Calculated properties

formula  space group  theory  distance to the next valence band [eV]
Ba9Ge4O  I4/m  r2SCAN  0.06